Simulation summary

[r2SCAN] Al5PAs3Sb [No. 21], C2 configuration, 40% heteroatomic pairs: electron effective mass = 0.28 mₑ
[HSE06] CuAgGa2S3Te [No. 8]: electron effective mass = 0.16 mₑ